Simulation summary

[r2SCAN molecular dynamics] surface obtained by adding 14.3 H atoms per nm² to bare Mo(110), recoil ejection of MoH from the surface, MoH with its shared ligands kicked outward normal to the surface, its Mo bonded to 10 surface Mo and 2 surface H atoms, its H atoms making 2 bonds to surface Mo, Mo 1.08 Å under the uppermost atom, 0.84 nm², 0 K (remark: this method missed its lab check on differences between elements' cohesive energies; it passes close to another atom): threshold recoil energy (at which the Mo leaves as Mo) = 8.21 eV
[r2SCAN+rVV10 on rescaled r2SCAN geometries] cubic Mo3Si (trimolybdenum silicide) (Pm-3n), phosphorus trapped by the silicon vacancy, P adjacent to 12 Mo (remark: not checked against measurements): ZPE-uncorrected E_bind(P_i–vacancy) with attraction taken as positive = 8.77 eV, P–vacancy binding energy (relative to interstitial P, positive for attraction, with r2SCAN ZPE correction) = 8.80 eV
[HSE06] N_Si + H near the Si3N4/Si(001) interface, z = 2.1 Å into Si, with z = 0 at interface 1 (remark: one site in one model; a metastable level; includes a wider rearrangement of the stack; this method missed its lab check): trap energy ET − EV for the +2/+1 transition, referenced to the Si valence band = 0.04 eV
[PBEsol at r2SCAN's lattice] 4H-silicon carbide (P63mc), vanadium on the silicon site paired with phosphorus on the carbon site, 4H polytype, charge +2, C3v symmetry, atom: the defect's P, with 3 Si and 1 V as neighbours: highest local vibrational mode (LVM) frequency with only this atom allowed to move = 429 cm-1